According to HSE06 hybrid DFT, Y2ZnSnGe (space group Pmmn) has a calculated band gap of 0.00 eV.

At the HSE06 hybrid DFT level, CdSe (cadmium selenide) (space group I4/m) shows a calculated band gap of 1.69 eV. Experiment gives CdSe (P63mc) a band gap of 1.74 eV (300 K).